FeCo10B3 (Fm-3m) | DFT (r2SCAN) | largest local moment: 3.12 Bohr magnetons | saturation magnetic polarisation Js: 1.47 T | absolute spin polarisation at the Fermi level: 68 % | magnetic energy difference ΔE = E_other − EFM (lowest-energy other order): 96.2 meV per magnetic atom
Pd₄SnSi (Pnma) | r²SCAN+rVV10 | E_f: -0.64 eV per atom